{"compound": "tetragonal Ti2MnIn", "space_group": "No. 123", "method": "r2SCAN", "energy above hull [meV/atom]": 62}
{"compound": "Mg2In6Sn", "space_group": "P-1", "method": "r2SCAN", "energy above hull [meV/atom]": 53}
{"compound": "rhombohedral La7TcCl12", "space_group": "No. 148", "method": "r2SCAN+rVV10", "energy above hull [meV/atom]": 54, "cohesive energy [eV/atom]": 4.86, "density [g/cm³]": 3.83}
{"compound": "orthorhombic LaY2Mg2", "space_group": "No. 63", "method": "r2SCAN", "energy above hull [meV/atom]": 23, "states at Fermi level [per eV per atom]": 0.98, "unenhanced Sommerfeld coefficient [mJ/(mol K²)]": 11.55}
{"compound": "orthorhombic V5Al8", "space_group": "No. 42", "method": "r2SCAN", "energy above hull [meV/atom]": 44}
{"compound": "cubic Ca3Pt6Si2", "space_group": "No. 229", "method": "r2SCAN", "energy above hull [meV/atom]": 71, "cohesive energy [eV/atom]": 5.51, "states at Fermi level [per eV per atom]": 0.30, "unenhanced Sommerfeld coefficient [mJ/(mol K²)]": 7.7, "density [g/cm³]": 10.84}
{"compound": "orthorhombic MgIn8Ga2", "space_group": "No. 65", "method": "r2SCAN", "energy above hull [meV/atom]": 89}
{"compound": "tetragonal V4Al5", "space_group": "No. 139", "method": "r2SCAN", "energy above hull [meV/atom]": 112}
{"compound": "rhombohedral Ba2Rh3Ge", "space_group": "No. 166", "method": "r2SCAN", "energy above hull [meV/atom]": 63}
{"compound": "Ca6N3Se", "space_group": "P21/m", "method": "r2SCAN", "energy above hull [meV/atom]": 91, "cohesive energy [eV/atom]": 4.07, "density [g/cm³]": 2.98}
{"compound": "Ta2PdTe6", "space_group": "C2/m", "method": "r2SCAN+rVV10", "energy above hull [meV/atom]": 18}
{"compound": "trigonal Pu3SeI7", "space_group": "No. 156", "method": "r2SCAN+rVV10", "energy above hull [meV/atom]": 45}
{"compound": "Ca3Ni6Si2", "space_group": "Im-3m", "method": "r2SCAN", "energy above hull [meV/atom]": 36, "cohesive energy [eV/atom]": 4.35, "states at Fermi level [per eV per atom]": 0.47, "unenhanced Sommerfeld coefficient [mJ/(mol K²)]": 12.1}
{"compound": "V6O5F19", "space_group": "P1", "method": "r2SCAN+U+rVV10", "energy above hull [meV/atom]": 25}
{"compound": "monoclinic Zr2V4Al3N3", "space_group": "No. 15", "method": "r2SCAN", "energy above hull [meV/atom]": 4}
{"compound": "tetragonal Sc3MnCo2", "space_group": "No. 123", "method": "r2SCAN", "energy above hull [meV/atom]": 11, "cohesive energy [eV/atom]": 4.35, "states at Fermi level [per eV per atom]": 0.42, "unenhanced Sommerfeld coefficient [mJ/(mol K²)]": 5.94, "density [g/cm³]": 5.00}
{"compound": "monoclinic Li3CrV2Se6", "space_group": "No. 12", "method": "r2SCAN", "energy above hull [meV/atom]": 23}
{"compound": "monoclinic Nb4Mo2Ga3C3", "space_group": "No. 15", "method": "r2SCAN", "energy above hull [meV/atom]": 42}
{"compound": "tetragonal CaIn6Ga", "space_group": "No. 123", "method": "r2SCAN", "energy above hull [meV/atom]": 80}
{"compound": "orthorhombic Cr6Rh5Pt", "space_group": "No. 71", "method": "r2SCAN", "energy above hull [meV/atom]": 5}
{"compound": "triclinic CsY10C4I18", "space_group": "No. 2", "method": "r2SCAN+rVV10", "energy above hull [meV/atom]": 0.0, "cohesive energy [eV/atom]": 4.53, "density [g/cm³]": 5.00, "formation energy with spin-orbit coupling [eV/atom]": -1.452}
{"compound": "tetragonal Ca5Ge2As", "space_group": "No. 140", "method": "r2SCAN", "energy above hull [meV/atom]": 17, "cohesive energy [eV/atom]": 3.54, "density [g/cm³]": 3.28}
{"compound": "Na2MgUSe4", "space_group": "P2/m", "method": "r2SCAN+rVV10", "energy above hull [meV/atom]": 16}
{"compound": "rhombohedral Zr5C4", "space_group": "No. 166", "method": "r2SCAN", "energy above hull [meV/atom]": 49, "states at Fermi level [per eV per atom]": 0.27, "unenhanced Sommerfeld coefficient [mJ/(mol K²)]": 5.67}
{"compound": "tetragonal BaRhZn", "space_group": "No. 129", "method": "r2SCAN", "energy above hull [meV/atom]": 33, "cohesive energy [eV/atom]": 3.35, "states at Fermi level [per eV per atom]": 0.48, "unenhanced Sommerfeld coefficient [mJ/(mol K²)]": 3.42, "density [g/cm³]": 5.77}
{"compound": "triclinic Ag9O2F14", "space_group": "No. 1", "method": "r2SCAN+rVV10", "energy above hull [meV/atom]": 45}
{"compound": "triclinic Li2NbO3", "space_group": "No. 2", "method": "r2SCAN", "energy above hull [meV/atom]": 76, "cohesive energy [eV/atom]": 5.56, "states at Fermi level [per eV per atom]": 0.03, "unenhanced Sommerfeld coefficient [mJ/(mol K²)]": 0.36, "density [g/cm³]": 4.57}
{"compound": "monoclinic In4Sn3", "space_group": "No. 11", "method": "r2SCAN", "energy above hull [meV/atom]": 68}
{"compound": "tetragonal Hf2MnIr", "space_group": "No. 123", "method": "r2SCAN", "energy above hull [meV/atom]": 57}
{"compound": "hexagonal SmCuAl", "space_group": "No. 189", "method": "r2SCAN", "energy above hull [meV/atom]": 0.0}
{"compound": "monoclinic Cs2CoMnSe4", "space_group": "No. 15", "method": "r2SCAN+rVV10", "energy above hull [meV/atom]": 17}
{"compound": "triclinic FrCuMnF6", "space_group": "No. 2", "method": "r2SCAN+U", "energy above hull [meV/atom]": 0.0, "density [g/cm³]": 5.28, "formation energy with spin-orbit coupling [eV/atom]": -2.592}